Computed values

Task: estimate the DFT (r2SCAN) result for InNb6Te8 (R-3).
Answer: volume 27 Å³/atom

Q: What does DFT (r2SCAN) give for YAl (Cmcm) (no spin)?
A: The volume is 26 Å³/atom.

Task: estimate the a fit to the RPA's screening (on r2SCAN's bands) result for BaGe4O9 (barium tetragermanate) (P321, #150).
Answer: inverse range of the screening 1.37 Å⁻¹

Q: What does r2SCAN+rVV10 give for the (110) surface of C3S2 (Cmce)?
A: The surface energy is 0.1 J/m2.

Q: What does the study of a defect (r2SCAN, against HSE06's band edges, with one trapped carrier's self-interaction removed) give for scandium substituting for protactinium in Li3PaS4 (P2/c, #13)?
A: The defect's formation energy in mid-gap, under the growth that favours it is 0.77 eV.

Task: estimate the r2SCAN+rVV10 result for Sr2YCu3O7 (Pmmm, #47).
Answer: shear modulus 64 GPa and Young's modulus 167 GPa

Task: estimate the DFT (r2SCAN) result for Sc4TiN5 (Immm, #71).
Answer: formation energy -2.1 eV/atom

Task: estimate the r2SCANh result for hexagonal trisodium antimonide (P63/mmc, #194).
Answer: net magnetic moment 0.0 μB/atom